Computed values

[r2SCAN] rhombohedral K2HfZr3O9 in R3m: density = 4.91 g/cm³, energy above competing phases = 46 meV/atom, cohesive energy = 6.70 eV/atom
[r2SCAN] ilmenite-type LiAsO3: density = 4.54 g/cm³, energy above competing phases = -39 meV/atom, cohesive energy = 4.31 eV/atom; vs expt.: LiAsO3 (C2/c): density = 3.66 g/cm³ (single crystal, pycnometry)
[r2SCAN+rVV10] rhombohedral MgPO3F in R-3: density = 2.88 g/cm³, energy above competing phases = 91 meV/atom, cohesive energy = 5.32 eV/atom
[r2SCAN+rVV10] rhombohedral NaTl2O2F3 in R-3m: density = 6.74 g/cm³, energy above competing phases = 156 meV/atom, cohesive energy = 3.46 eV/atom
[r2SCAN] double perovskite Ba2LuSbO6: density = 7.57 g/cm³, cohesive energy = 5.75 eV/atom
[PBE] monoclinic Ba2BiScO6 in C2/m: density = 6.86 g/cm³, energy above competing phases = -69 meV/atom, cohesive energy = 5.32 eV/atom
[r2SCAN+D4] NH3S4Cl2 in P-1: density = 1.96 g/cm³
[PBE] beta-GaS in P63/mmc: density = 3.33 g/cm³, energy above competing phases = -91 meV/atom, cohesive energy = 3.50 eV/atom; vs expt.: density = 3.86 g/cm³ (hexagonal (lamellar))
[r2SCAN+U] tetragonal K2MnCl4 in I-42m: density = 1.59 g/cm³, energy above competing phases = 93 meV/atom
[r2SCAN] orthorhombic CsAu in Cmcm: density = 6.82 g/cm³, energy above competing phases = -30 meV/atom, cohesive energy = 2.42 eV/atom; vs expt.: CsAu (CsCl type, Pm-3m): density = 7.065 g/cm³
[r2SCAN+U] wolframite-type FeWO4: density = 7.45 g/cm³, energy above competing phases = -83 meV/atom; vs expt.: density = 7.5 g/cm³
[r2SCAN+rVV10] monoclinic KAuI3 in P21/c: density = 5.31 g/cm³, cohesive energy = 2.53 eV/atom
[r2SCAN+U] rhombohedral LaFeO3: density = 6.63 g/cm³; vs expt.: LaFeO3 (orthorhombic perovskite, Pbnm, Pnma): density = 6.705 g/cm³ (powder, XRD Rietveld refinement)
[r2SCAN] elpasolite Cs2KYF6: density = 4.01 g/cm³, energy above competing phases = -20 meV/atom, cohesive energy = 4.76 eV/atom
[r2SCAN] CrTiF5 in C2/c: density = 3.35 g/cm³, energy above competing phases = 34 meV/atom, cohesive energy = 5.03 eV/atom
[r2SCAN+rVV10] cubic CsRhCl3 in Pm-3m: density = 4.74 g/cm³, energy above competing phases = 151 meV/atom, cohesive energy = 3.46 eV/atom, states at Fermi level = 0.13 per eV per atom